Q: What does rev-vdW-DF2 give for SiH2F adsorbed on Mo(111)?
A: The shortest bond from adsorbate F to surface Mo is 2.38 Å, the shortest bond from adsorbate Si to surface Mo is 2.46 Å, the shortest bond from adsorbate H to surface Mo is 1.94 Å, the F-Si bond length within the adsorbate is 1.72 Å and the Si-H bond length within the adsorbate is 1.64 Å.